Simulation summary

ScInN2 (space group P4/mmm)
functional: PBE
enthalpy of formation: -0.74 eV per atom